PET-OMAD-S (machine-learned potential) predicts that the (110) surface plane of alpha-cesium chloride (Pm$\bar{3}$m, no. 221) (film thickness 11.5 Å) has a γ$_{surf}$ of 0.16 J m-2.